We ran DFT-r2SCAN on La3AlGe2 [Pnma] and found that its atomic volume is 27.7 A^3/atom.